Compound; System; Method; Remark; Result
sublimation Ga2(NHtBu)2H4(s) → Ga2(NHtBu)2H4(g); molecular crystal, space group Pccn, 4 formula units per primitive cell; PBE0-D4//rev-vdW-DF2; the same calculation in rev-vdW-DF2 missed its lab check on differences between like compounds; "static sublimation energy without vibrational contributions 95.2 kJ mol⁻¹; heat of sublimation at 298 K (approximated as static energy − 2RT) 90.2 kJ mol⁻¹; dispersion component (D4) of the static energy of sublimation 89.0 kJ mol⁻¹"
sublimation Zn2(C9H18NS2)4(s) → Zn2(C9H18NS2)4(g) (C9H18NS2 has SMILES CCCCN(CCCC)C(=S)[S-]); crystalline molecular solid, P21/c, 4 formula units per primitive unit cell, crystallographic disorder removed in the model; r2SCAN+rVV10//rev-vdW-DF2; the same calculation in rev-vdW-DF2 missed its lab check on differences between like compounds; "static sublimation energy without vibrational contributions 322.3 kJ mol⁻¹; heat of sublimation at 298 K (approximated as static energy − 2RT) 317.3 kJ mol⁻¹"
solid Al(C12H28NSi2)2(Me) (C12H28NSi2 has SMILES CC(C)(C)C(=C[Si](C)(C)C)[N-][Si](C)(C)C); molecular solid, space group: P21/c, formula units per primitive cell: 4; r2SCAN-D4//rev-vdW-DF2; the same calculation in rev-vdW-DF2 missed its lab check on differences between like compounds; "static sublimation energy without vibrational contributions 125.5 kJ mol⁻¹; heat of sublimation at 298 K (approximated as static energy − 2RT) 120.5 kJ mol⁻¹; dispersion component (D4) of the static energy of sublimation 98.1 kJ mol⁻¹"
solid Ga(py)Cl3; molecular solid, space group: P21/c, formula units per primitive cell: 4; PBE0-D4//rev-vdW-DF2; the same calculation in rev-vdW-DF2 missed its lab check on differences between like compounds; "static sublimation energy without vibrational contributions 120.0 kJ mol⁻¹; heat of sublimation at 298 K (approximated as static energy − 2RT) 115.0 kJ mol⁻¹; dispersion component (D4) of the static energy of sublimation 90.2 kJ mol⁻¹"
solid Ti(C5H12N3)2(C5H5)Cl (C5H12N3 has SMILES CN(C)C(=[N-])N(C)C); molecular solid, space group: P21/c, formula units per primitive cell: 4; r2SCAN-D4//rev-vdW-DF2; the same calculation in rev-vdW-DF2 missed its lab check on differences between like compounds; "static sublimation energy without vibrational contributions 150.1 kJ mol⁻¹; heat of sublimation at 298 K (approximated as static energy − 2RT) 145.1 kJ mol⁻¹; dispersion component (D4) of the static energy of sublimation 87.6 kJ mol⁻¹"
solid Cr(hfac)3; molecular solid, space group: P21/c, formula units per primitive cell: 4; r2SCAN-D4//rev-vdW-DF2; the same calculation in rev-vdW-DF2 missed its lab check on differences between like compounds; "static sublimation energy without vibrational contributions 125.6 kJ mol⁻¹; heat of sublimation at 298 K (approximated as static energy − 2RT) 120.6 kJ mol⁻¹; dispersion component (D4) of the static energy of sublimation 78.5 kJ mol⁻¹"
solid In(iPr-guan)(NMe2)2; molecular crystal, space group P21/c, 4 formula units per primitive cell, hypothetical packing copied from the Ga analogue; r2SCAN+rVV10//rev-vdW-DF2; "the same calculation in rev-vdW-DF2 missed its lab check on differences between like compounds; the real compound may be bridged, and far less volatile"; "static sublimation energy without vibrational contributions 123.6 kJ mol⁻¹; heat of sublimation at 298 K (approximated as static energy − 2RT) 118.6 kJ mol⁻¹"
the sublimation Zn4(dmae)4(Et)4(s) → Zn4(dmae)4(Et)4(g); molecular crystal, space group P21/c, 4 formula units per primitive cell, an ordered model of a disordered crystal; PBE0-D4//rev-vdW-DF2; the same calculation in rev-vdW-DF2 missed its lab check on differences between like compounds; "static sublimation energy without vibrational contributions 137.4 kJ mol⁻¹; heat of sublimation at 298 K (approximated as static energy − 2RT) 132.4 kJ mol⁻¹; dispersion component (D4) of the static energy of sublimation 151.4 kJ mol⁻¹"
solid Si6O7Cl10 (SMILES Cl[Si]1(Cl)O[Si](Cl)(Cl)O[Si]2(Cl)O[Si](Cl)(Cl)O[Si](Cl)(Cl)O[Si](Cl)(O1)O2); molecular solid, space group: P21/m, formula units per primitive cell: 2; PBE0-D4//rev-vdW-DF2; the same calculation in rev-vdW-DF2 missed its lab check on differences between like compounds; "static sublimation energy without vibrational contributions 165.3 kJ mol⁻¹; heat of sublimation at 298 K (approximated as static energy − 2RT) 160.3 kJ mol⁻¹; dispersion component (D4) of the static energy of sublimation 194.4 kJ mol⁻¹"
solid Zr(C5Me5)(BH4)2Cl; molecular solid, space group: P21/c, formula units per primitive cell: 4; r2SCAN+rVV10//rev-vdW-DF2; the same calculation in rev-vdW-DF2 missed its lab check on differences between like compounds; "static sublimation energy without vibrational contributions 109.0 kJ mol⁻¹; heat of sublimation at 298 K (approximated as static energy − 2RT) 104.0 kJ mol⁻¹"
solid Zr(C12H20N)(C7H7) (C12H20N has SMILES CC(C)(C)c1ccc(C(C)(C)C)[n-]1, C7H7 has SMILES C1=CC=C[CH-]C=C1); molecular solid, space group: P21/c, formula units per primitive cell: 4; r2SCAN-D4//rev-vdW-DF2; the same calculation in rev-vdW-DF2 missed its lab check on differences between like compounds; "static sublimation energy without vibrational contributions 105.5 kJ mol⁻¹; heat of sublimation at 298 K (approximated as static energy − 2RT) 100.5 kJ mol⁻¹; dispersion component (D4) of the static energy of sublimation 70.8 kJ mol⁻¹"
solid Zr(C7H7)(C5H4Me) (C7H7 has SMILES C1=CC=C[CH-]C=C1); molecular solid, space group: P21/c, formula units per primitive cell: 4; r2SCAN+rVV10//rev-vdW-DF2; the same calculation in rev-vdW-DF2 missed its lab check on differences between like compounds; "static sublimation energy without vibrational contributions 111.8 kJ mol⁻¹; ΔH_subl at T = 298 K 106.1 kJ mol⁻¹"
sublimation Ta2(OiPr)8(OMe)2(s) → Ta2(OiPr)8(OMe)2(g); 1 formula unit per primitive cell of the P-1 molecular crystal; r2SCAN+rVV10//rev-vdW-DF2; the same calculation in rev-vdW-DF2 missed its lab check on differences between like compounds; "static sublimation energy without vibrational contributions 151.8 kJ mol⁻¹; ΔH_subl at T = 298 K 149.4 kJ mol⁻¹"
the sublimation 1/2 Ga2(dmae)2Cl4(s) → GaC4Cl2H10NO(g); molecular crystal, space group P21/c, 2 formula units per primitive cell; r2SCAN-D4//rev-vdW-DF2; the same calculation in rev-vdW-DF2 missed its lab check on differences between like compounds; "static sublimation energy without vibrational contributions 143.3 kJ mol⁻¹; ΔH_subl at T = 298 K 136.9 kJ mol⁻¹"
solid Hf(hmds)(C5H5)Cl2; molecular solid, space group: P-1, formula units per primitive cell: 2, packing: hypothetical, from the Ti analog; r2SCAN+rVV10//rev-vdW-DF2; the same calculation in rev-vdW-DF2 missed its lab check on differences between like compounds; "static sublimation energy without vibrational contributions 122.2 kJ mol⁻¹; heat of sublimation at 298 K (approximated as static energy − 2RT) 117.3 kJ mol⁻¹"